[r2SCAN+rVV10] free-standing Hf0.5Zr0.5O2 slab (parent phase: antipolar orthorhombic Pbca, orientation: (211), cation layers: 5), indexed on a 10.0 × 5.2 × 5.1 Å cell, Hf and Zr in alternate planes, with 4 × (O replaced by NH) on each face per 90 Å² cell (remark: not checked against measurements; sensitive to the arrangement of H): effective coordination number in cation layer 1 (counted from the face with the higher vacuum level) = 5.8, effective coordination number in cation layer 2 (counted from the face with the higher vacuum level) = 6.9, effective coordination number in cation layer 3 (counted from the face with the higher vacuum level) = 6.8, effective coordination number in cation layer 4 (counted from the face with the higher vacuum level) = 6.9, effective coordination number in cation layer 5 (counted from the face with the higher vacuum level) = 5.7
[r2SCAN+rVV10] unsupported (001) nanosheet comprising 4 cationic layers of t-ZrO2 (P42/nmc), indexed on a 3.6 × 3.6 × 5.2 Å cell, with 2 H2O taken up on each face per 26 Å² cell (remark: not checked against measurements; it may have no barrier to the lower form; only metastable): effective coordination number in cation layer 1 (counted from the surface, mean of both faces) = 6.4